Calculated properties

* BiIrS (#29), (100) surface plane, 9.2 Å thick: HSE06 calculated minimum direct band gap 0.491 eV